DFT results

r2SCAN gives La2AlRuO6 [P2_1/c] (remark: the magnetic order is undecided) a net magnetization of 0.10 Bohr magnetons per atom.

HSE06 predicts that Se48S7 [C2] has a net magnetization of 0.00 Bohr magnetons per atom.

r2SCAN gives Hf6RuSb2 [P-62m] a net magnetization of 0.00 Bohr magnetons per atom.

r2SCAN gives Nb2Mo7C6O2N2 [P6_3/mmc] a net magnetization of 0.00 Bohr magnetons per atom.